Computed values

hexagonal La2MoN2O2 in P-6m2 by MACE-MPA-0 (machine-learned potential) → stiffness matrix element C11 188.9 GPa, stiffness matrix element C12 162.4 GPa, stiffness matrix element C13 61.85 GPa, stiffness matrix element C33 250.4 GPa, stiffness matrix element C44 -633.5 GPa
K2NiF4-type O4Sr2Zr, +0.8% biaxial strain in the (001) plane by r²SCAN → hole conductivity effective mass (directional harmonic mean) 1.530 m_0, E_strain 1.408 meV atom⁻¹, mean biaxial stress (tension positive) 2.033 GPa
orthorhombic Al3Co2La in Cmcm by GGA-PBE → enthalpy of formation -0.5 eV atom⁻¹
monoclinic AuLiS2 in C2/c by GGA-PBE → volume 20 Å³/atom
trigonal Na5O6Pb2 in P-31m by SevenNet-0 (machine-learned potential) → volume 16 Å³/atom
rhombohedral BePb3S3Se in R3m by RPBE → enthalpy of formation -0.4 eV atom⁻¹
WO3 in P4/nmm, +1% uniaxial strain along [110] by GGA-PBEsol → a-axis length 5.367 angstrom, cell length c 3.897 angstrom, ρ_calc 6.861 g/cm3, average distance from each atom to its closest neighbor 1.843 angstrom, minimum first-shell coordination distance d_min of W 1.777 angstrom, first-shell W bond distance (max.) 2.120 angstrom [expt.: unstrained WO3 (P21/c): density 7.13 g/cm³; unstrained WO3 (α (tetragonal), P4/nmm): a = 5.25, c = 3.915 Å (phase stable 720 to 900 C)]
tetragonal Ca2CdCl8Sn in P4mm, at 1.5 GPa by PBE+D3(BJ) → volume change -4.997 %